crystal & symmetry & case & method & remark & net moment [μB/atom] \\
\hline
manganese phosphorus trisulfide & - & two-dimensional crystal & PBEsol & not the ground state; doubtful & 0.9 \\
HfNi2O6Sr & #167 & - & PBE+U & - & 0.2 \\